Simulation summary

interstitial O atom in a stack of orthorhombic Hf0.5Zr0.5O2 sandwiched between W(001) electrodes, 6.6 Å from the electrode's outer plane at interface 1, in the orthorhombic Hf0.5Zr0.5O2, 7.5×10¹³ per cm² | r²SCAN (remark: one site in one model; the defect moves or rebonds away from this site; includes a wider rearrangement of the stack; only one void was searched; not checked against measurements) | defect formation energy, E_F set by the metal electrode, μ from the total energy of the O2 molecule -5.11 eV
Ta((CH3)3CNH)(NH) adsorbed on N-terminated ε-TaN(10-11) | rev-vdW-DF2 | minimum adsorbate–surface Ta–N distance 2.21 Å | nearest-neighbor distance from adsorbate Ta to surface Ta 2.77 Å | minimum adsorbate–surface N–Ta distance 2.06 Å | maximum C-C bond length within the adsorbate 1.54 Å | longest tantalum-nitrogen bond length in the adsorbate 2.17 Å | C–N bond length in the adsorbate 1.50 Å
clean (110) facet of Mo, bis(ethylbenzene)molybdenum adsorbed on a full inhibitor layer of butanethiol (bound by BuSH → C4H9S* + ½ H2; 5.9 per nm²), less one molecule per cell,, 1.54 nm² slab cell, gas phase at 10 Pa | transition-state theory on optB88-vdW//r2SCAN+rVV10 (remark: not checked against measurements; a structure isn't fully relaxed; with estimated vibrations) | log10 of the equilibrium fractional coverage by the intact molecule at 250 °C, ignoring reactions -7.1
the (211) surface of antipolar orthorhombic (Pbca) HfO2, long axis a, bare, lowest termination found | r2SCAN+rVV10 (remark: not checked against measurements) | surface energy 1.64 J/m²
S-doped Σ9 (221)[1-10] symmetric tilt grain boundary of fcc Rh, 0.87 nm² per solute atom | r²SCAN (remark: only its sign was checked against measurements; the host has moments that may be an artifact) | Rice-Wang change in work of separation per solute atom, solute left in its as-cleaved position (negative if embrittling) -1.74 eV | ΔW_sep (solute at its as-cleaved surface site) -0.32 J/m2
Ni(111) with adsorbed CCHCCHC | r2SCAN+rVV10//rev-vdW-DF2 (remark: the same calculation in rev-vdW-DF2 missed its lab check) | formation energy w.r.t. CH4(g) + H2(g) 7.12 eV
amorphous SiO2 with Si-bound CH3 groups at an areal density of 4.1 nm⁻², HfCl4 adsorbed, 1.45 nm² slab cell, gas phase at 10 Pa | transition-state theory on HSE06-D3(BJ)//r2SCAN+rVV10 (remark: not checked against measurements; one patch of a glass that a learned potential made; the slab may have a lower form) | log10 of the equilibrium fractional coverage by the intact molecule at 250 °C, ignoring reactions -3.6
gas-phase ion-pair formation e⁻ + SeH(OtBu) → Se(OtBu)⁺ + H⁻ + e⁻ | PBE0-D3(BJ)//ωB97X-D3(BJ) (remark: not checked against measurements) | minimum energy thermochemically required for the reaction at 0 K 10.41 eV
gaseous AlMe2(GeH3), name: (germyl)dimethylaluminium | ωB97X-D3(BJ) | r(Al-C) (center to ligand) 1.952 Å | Al–Ge separation 2.466 Å | C–Al–C interatomic angle 122 degrees | C–Al–Ge angle 119 degrees
amorphous mixed oxide of indium, gallium and zinc in the atomic proportions 5:1:3, O atom (bonded to 2 In and 2 Zn; 3.40 Å from the defect) at an O vacancy (charge +2; the missing O was bonded to 2 In, 1 Ga and 1 Zn; nearest metals In at 2.3 Å, In at 2.3 Å, Zn at 2.5 Å, Ga at 2.9 Å and In at 3.3 Å) | r²SCAN (remark: such values missed their lab check; a learned potential made the glass; the structure isn't a minimum in HSE06; includes a lasting rearrangement of the glass) | nuclear quadrupole coupling constant C_Q of ¹⁷O 3.38 MHz | asymmetry parameter of the nuclear quadrupole interaction 0.59
freestanding (011)-oriented ZrO2 thin film 8 cation layers thick, cut from the ferroelectric orthorhombic Pca2_1 phase, polar axis ∥ c, H2O adsorbed on both sides (1 per side per 38 Å² cell), the positive side losing 1 H⁺ per cell to the negative side | one-shot HSE06 on r2SCAN+rVV10 orbitals and geometries (remark: not checked against measurements; rough, as the bare film leaves this phase) | H2O adsorption energy per cell relative to the bare film (negative = favorable) -1.995 eV
hydrogen-passivated silicon (001) surface with 2×1 periodicity, reaction SiH3(g) + H* → SiH4(g) (abstraction by a radical) at a surface Si atom, 2.36 nm² supercell | transition-state theory on RPBE//r2SCAN+rVV10 (remark: r2SCAN+rVV10 missed its lab check on barriers; a barrierless path may exist) | log10(rate/s⁻¹) per free site from the gas at 1 Torr, 400 °C 2.0 | log10(rate/s⁻¹) per free site from the gas at 1 Torr, 600 °C 2.4 | log10(rate/s⁻¹) per free site from the gas at 1 Torr, 800 °C 2.7 | log10(rate/s⁻¹) per free site from the gas at 1 Torr, 1000 °C 3.0
solid Zr(C17H33N2Si2)(Me) (C17H33N2Si2 has SMILES CC(C)(C)[N-][Si](C)(C)c1ccc[c-]1[Si](C)(C)[N-]C(C)(C)C), molecular solid, space group: P21/c, formula units per primitive cell: 4 | rev-vdW-DF2 | ρ_calc 1.320 g/cm^3 | unique-axis lattice constant 12.909 Å
Mo at the (11-21)[1-100] symmetric tilt grain boundary of hcp Ru, one solute per 0.84 nm² of GB, occupying the Ru site that is most compressed | r²SCAN (remark: this method missed its lab check) | E_seg vs. substitutional solute in bulk Ru (E_seg < 0: segregation favored) -0.06 eV
P42/nmc tetragonal Hf0.5Zr0.5O2, Al on 6.25% of cation sites, compensating O vacancies on 1.56% of O sites, -3% biaxial strain relative to the polar phase's (001) plane, lowest-energy orientation for this phase, one Hf15Zr15Al2O63 SQS cell | r2SCAN+rVV10 (remark: the tetragonal cell is distorted, and is tetragonal only on average) | V per cation 32.48 Å^3 | average in-plane stress (positive = tensile, negative = compressive) -9.0 GPa
WCl6 on bare C54-phase TiSi2(001), molecular adsorption, coverage 0.64 nm⁻² | optB88-vdW (remark: not checked against measurements; the thin slab distorts; the surface is metastable, as it has a lower form; at best metastable, as a reacted form is lower in r2SCAN+rVV10) | adsorbate binding energy E_b (more negative = stronger binding) -3.99 eV